First-principles data

formula & symmetry & system & theory & result \\
\hline
AsBa$_2$Ge$_3$Pt$_4$ & P-4m2 & - & r2SCAN & formation enthalpy -0.82 eV atom⁻¹ \\
Ba$_5$P$_6$Sn$_2$ & Pbam & - & r²SCAN+rVV10 & Ba 5p orbital occupancy per atom 6.0; centroid of the occupied Ba 5p PDOS (E$_{VBM}$ = 0) -13.06 eV; Sn 5s orbital occupancy per atom 1.3; centroid of the occupied Sn 5s PDOS (E$_{VBM}$ = 0) -7.99 eV; Sn 5p orbital occupancy per atom 2.4; P 3p orbital occupancy per atom 4.4 \\
Y3IrPd2Sn3 & P-62m & - & r2SCAN & electric field gradient V$_{zz}$ at Sn 7.17 ×10²¹ V/m²; η$_Q$(Sn) 0.07 \\
Ba$_3$Hf$_2$MnO$_9$ & P-3m1 & - & r²SCAN+U & B/G ratio 1.51; longitudinal acoustic velocity 6.36 km s⁻¹; transverse elastic wave velocity v$_t$ 3.77 km s⁻¹; average sound velocity 4.18 km s⁻¹; Θ$_D$ 521 K; κ$_{min}$ 1.4 W/(m·K) \\
NpOS & P4/nmm & - & r2SCAN & bulk elastic modulus 137 GPa \\
RbAgSnCl6 & P-31c & 119Sn Mössbauer spectrum & r²SCAN+rVV10 & isomer shift (IS) at the Sn site relative to CaSnO$_3$ or SnO$_2$ 0.69 mm/s; quadrupole splitting (QS) at the Sn site 0.03 mm/s; electric field gradient V$_{zz}$ at Sn -0.34 ×10²¹ V/m²; η$_Q$(Sn) 0.00 \\
Pt$_5$Sn & R32 & - & r2SCAN & Drude plasma frequency 4.94 eV; RMS Fermi velocity 4.68 ×10⁵ m/s; bulk resistivity × electron mean free path 9.77 ×10⁻¹⁶ Ω m²; ħω_p,min 4.19 eV; max. plasma freq. 5.27 eV; electrical resistivity times electron mean free path (ρ·λ) for transport along the best axis 8.81 ×10⁻¹⁶ Ω m² \\
SrMg11Ag & C2/m & - & r2SCAN & ε$_2$^inter(0.5 eV) 143; ε$_2$^inter(0.75 eV) 67; ε$_2$^inter(1 eV) 42; ε$_2$^inter(1.25 eV) 36; ε$_2$^inter(1.5 eV) 28; ε$_2$^inter(2 eV) 14 \\
Ni$_6$TiZn$_3$ & P2$_1$/m & - & r2SCAN & formation enthalpy -0.28 eV atom⁻¹ \\
Li3Mn2Cl7 & Cmc21 & - & HSE06 & calculated bandgap energy 5.50 eV \\
NiPd5Zn6 & Cmmm & - & r2SCAN & Drude plasma frequency 6.85 eV; RMS Fermi velocity 10.5 ×10⁵ m/s; bulk resistivity × electron mean free path 11.5 ×10⁻¹⁶ Ω m²; ħω_p,min 5.79 eV; max. plasma freq. 8.47 eV; electrical resistivity times electron mean free path (ρ·λ) for transport along the best axis 7.62 ×10⁻¹⁶ Ω m² \\
MoNiP & P-62m & - & r2SCAN & second-order elastic constant C$_{11}$ 395 GPa; second-order elastic constant C$_{12}$ 205 GPa; second-order elastic constant C$_{13}$ 194 GPa; second-order elastic constant C$_{33}$ 342 GPa; second-order elastic constant C$_{44}$ 117 GPa \\
MgNdSi$_2$ & I4$_1$/amd & - & r2SCAN & avg. Im ε$_{inter}$ for λ from 800 to 2500 nm 31 \\
MoO2Cl2 & Pmm2 & - & r²SCAN+rVV10 shifted to the HSE06 gap & RI (long-wavelength limit) 2.25; electronic dielectric constant 5.06; real refractive index (589 nm) 2.69; static electronic birefringence 0.446; birefringence at a wavelength of 589 nm 1.002; threshold energy for direct absorption of 1 per micrometer 2.37 eV \\
F$_6$NbV & Fm-3m & - & r²SCAN+U & Nb 4d orbital occupancy per atom 2.5; centroid of the occupied Nb 4d PDOS (E$_{VBM}$ = 0) -5.50 eV; V 3d orbital occupancy per atom 3.3; centroid of the occupied V 3d PDOS (E$_{VBM}$ = 0) -1.47 eV; F 2p orbital occupancy per atom 5.6; centroid of the occupied F 2p PDOS (E$_{VBM}$ = 0) -7.04 eV \\
BaRh2GaP & I4mm & - & r2SCAN & ε$_2$^inter(0.5 eV) 23; ε$_2$^inter(0.75 eV) 26; ε$_2$^inter(1 eV) 19; ε$_2$^inter(1.25 eV) 18; ε$_2$^inter(1.5 eV) 19; ε$_2$^inter(2 eV) 13 \\